Computed values

ZrWN$_2$ in No. 25 | GGA-PBE | density of states within about 0.2 eV of the Fermi level: 0.080 states/eV per atom
Pt$_2$SSe$_2$Te in No. 156 | PBE+D3(BJ) | density of states within about 0.2 eV of the Fermi level: 0.528 states/eV per atom
SnNiTe$_2$ in No. 166 | GGA-PBE | density of states within about 0.2 eV of the Fermi level: 0.646 states/eV per atom | mean Fermi velocity: 7.273 10⁵ m/s
K2MoCl3Br3 in R3m | GGA-PBEsol | density of states within about 0.2 eV of the Fermi level: 0.619 states/eV per atom | spin polarisation near the Fermi level: 100 % | largest spin moment on one atom: 1.597 μB
shandite-type Rh$_3$Pb$_2$S$_2$, on the lattice of Rh3Pb2Se2 | r²SCAN | density of states within about 0.2 eV of the Fermi level: 0.420 states/eV per atom
NaWO2 in R-3m | LDA | density of states within about 0.2 eV of the Fermi level: 0.215 states/eV per atom | mean Fermi velocity: 7.369 10⁵ m/s
CsInSn2O6 in P4/mmm | GGA-PBEsol (remark: doubtful) | density of states within about 0.2 eV of the Fermi level: 0.056 states/eV per atom
MnVAs$_2$Br$_2$ in No. 6 | LDA (remark: doubtful) | density of states within about 0.2 eV of the Fermi level: 0.793 states/eV per atom | spin polarisation near the Fermi level: -44.01 %
ZrHfN2 in Pmmn | rSCAN | density of states within about 0.2 eV of the Fermi level: 0.304 states/eV per atom
ScAuGa in No. 186, +1.6% biaxial strain in the (0001) plane, other dimensions held | AM05 | density of states within about 0.2 eV of the Fermi level: 0.715 states/eV per atom
TaHf$_2$NbC$_4$ in No. 47 | GGA-PBEsol | density of states within about 0.2 eV of the Fermi level: 0.397 states/eV per atom
B19 WIr | LDA | density of states within about 0.2 eV of the Fermi level: 0.611 states/eV per atom | mean Fermi velocity: 5.902 10⁵ m/s
SnB$_2$CGe in No. 46, at 9 GPa | LAK | density of states within about 0.2 eV of the Fermi level: 0.142 states/eV per atom
HfZr$_2$Nb$_2$N$_5$ in No. 107, on the lattice of HfTa2Nb2N5 | GGA-PBE | density of states within about 0.2 eV of the Fermi level: 0.315 states/eV per atom
NaCl-type indium(III) phosphide | r²SCAN | density of states within about 0.2 eV of the Fermi level: 0.492 states/eV per atom | mean Fermi velocity: 7.119 10⁵ m/s | energy relative to the zinc blende structure: 276.6 meV/atom
BaIrO3 in Pm-3m | r²SCAN | density of states within about 0.2 eV of the Fermi level: 0.778 states/eV per atom
PdNi$_3$Sn$_4$ in No. 6, +3% biaxial strain in the (100) plane | PBEsol+SOC | density of states within about 0.2 eV of the Fermi level: 0.366 states/eV per atom
HfVN$_2$F$_2$ in No. 6, +2.25% shear strain between [100] and [010] | RPBE | density of states within about 0.2 eV of the Fermi level: 0.380 states/eV per atom | spin polarisation near the Fermi level: 100 % | largest spin moment on one atom: 1.046 μB
MnCoSeTe in No. 156, +0.5% uniaxial strain along [0001] | GGA-PBEsol | density of states within about 0.2 eV of the Fermi level: 0.821 states/eV per atom | mean Fermi velocity: 3.063 10⁵ m/s | spin polarisation near the Fermi level: -8.56 % | largest spin moment on one atom: 3.330 μB | energy relative to the unstrained cell: 0.067 meV/atom | uniaxial stress, positive in tension: 0.339 GPa
GeTa$_3$C$_3$Sn in No. 160 | TPSS | density of states within about 0.2 eV of the Fermi level: 0.507 states/eV per atom
Hf$_4$TiC$_2$N$_3$ in No. 160, +1.5% uniaxial strain along [0001] | r²SCAN | density of states within about 0.2 eV of the Fermi level: 0.251 states/eV per atom | energy relative to the unstrained cell: 3.666 meV/atom | uniaxial stress, positive in tension: 6.647 GPa
hcp copper in No. 194 | LDA | density of states within about 0.2 eV of the Fermi level: 0.320 states/eV per atom | mean Fermi velocity: 10.12 10⁵ m/s
Ru$_2$PtNi in No. 156, -1% biaxial strain in the (0001) plane | optB88-vdW (remark: doubtful: the average over energy may be far from the value at the Fermi level itself, and can even change the other way) | density of states within about 0.2 eV of the Fermi level: 1.354 states/eV per atom
Pd$_3$Au$_3$Sn$_2$ in No. 25, -1.6% biaxial strain in the (001) plane | r²SCAN | density of states within about 0.2 eV of the Fermi level: 0.387 states/eV per atom | energy relative to the unstrained cell: 2.893 meV/atom | mean in-plane stress, positive in tension: -1.352 GPa